Computed values

GGA-PBEsol gives FeMn$_2$Ge (space group P4/mmm, tetragonal) an atomic orbital magnetic moment (most magnetic element) of 0.023 μB. rev-vdW-DF2 predicts that FeMnS$_2$ (space group P-4m2, tetragonal) ((001) in-plane biaxial strain of -1%) (remark: not the ground state; doubtful) has an atomic orbital magnetic moment (most magnetic element) of 0.013 μB, an elastic strain energy of 1.334 meV per atom and an average in-plane stress (tensile positive) of -1.020 GPa. GGA-PBEsol predicts that CoIrHfSc (space group F-43m, cubic) ((110) in-plane biaxial strain of -2%) has an atomic orbital magnetic moment (most magnetic element) of 0.038 μB, an elastic strain energy of 11.09 meV per atom and an average in-plane stress (tensile positive) of -5.758 GPa. rVV10 gives FeRh$_2$Nb (space group P4/mmm, tetragonal) an atomic orbital magnetic moment (most magnetic element) of 0.080 μB. GGA-PBEsol gives SnCoRh$_2$ (space group I4/mmm, tetragonal) an atomic orbital magnetic moment (most magnetic element) of 0.121 μB. GGA-PBEsol gives NbMnRuGa (space group F-43m) (-4.5% biaxial strain in the (001) plane) an atomic orbital magnetic moment (most magnetic element) of 0.034 μB, an elastic strain energy of 53.43 meV per atom and an average in-plane stress (tensile positive) of -13.38 GPa. GGA-PBEsol gives Al$_3$CoMn$_2$ (space group P4/mmm, tetragonal) an atomic orbital magnetic moment (most magnetic element) of 0.029 μB, a VRH Poisson's ratio of 0.237, a longitudinal wave speed c$_L$ in a polycrystal of 7.033 km/s, a transverse elastic wave velocity in the polycrystal of 4.126 km/s and a Debye temperature Θ$_D$ from the average sound velocity of 590.9 K. LDA predicts that MnAgCuAl (space group F-43m) (+2% biaxial strain in the (001) plane) has an atomic orbital magnetic moment (most magnetic element) of 0.010 μB. r²SCAN predicts that PtCo$_4$Nb (space group F-43m, cubic) ((001) in-plane biaxial strain of +1.5%) (remark: doubtful) has an atomic orbital magnetic moment (most magnetic element) of 0.046 μB, an elastic strain energy of 5.160 meV per atom and an average in-plane stress (tensile positive) of 4.465 GPa. r²SCAN gives triiron aluminide (space group Fm-3m, cubic) (under uniaxial strain of -3.6% in the [111] direction) (remark: doubtful) an atomic orbital magnetic moment (most magnetic element) of 0.055 μB, an elastic strain energy of 10.11 meV per atom and a uniaxial stress σ (positive in tension) of -9.593 GPa. GGA-PBEsol predicts that PdCoMnV (space group Pmmm, orthorhombic) (lattice parameters set to VMnCoNi values) (remark: doubtful) has an atomic orbital magnetic moment (most magnetic element) of 0.013 μB. LDA predicts that cubic Heusler GaMn$_3$ has an atomic orbital magnetic moment (most magnetic element) of 0.027 μB.